DFT results

gaseous HfOF2, name: difluorooxohafnium / ωB97X-D3(BJ) / zero-point energy: 0.166 eV
InGaZnO4 (amorphous, 6.9 surface OH per nm²), surface O atom (bonded to H and In, and to Al of the adsorbate; donating an H bond to O; 0.1 Å above the adsorbate-free surface's top heavy atom) beside the adsorbed product of the step O-AlCl2* + H2O → O-AlCl(OH)* + HCl (earlier: AlCl3 monomer binds at O-H and loses Cl as HCl), adsorbed at an areal density of 0.86/nm² / r2SCAN on r2SCAN+rVV10 geometries (remark: one small patch, and a learned potential made the glass; the surface is metastable, as it has a lower form; the product may have lower forms) / Bader charge of O (ground state): -1.44 e / Bader charge of O (with the core hole, counting its charge): -0.86 e